Simulation summary

O3-type sodium cobalt oxide(112̄0) surface, 8.7 Å thick film
functional: DFT-LDA
remark: doubtful: it includes the strain energy of another functional's geometry
surface energy γ: 2.0 J/m2

InBAs2 in R3m, (11-20) surface, 3.8 Å film
functional: DFT-LDA
surface energy γ: 0.3 J/m2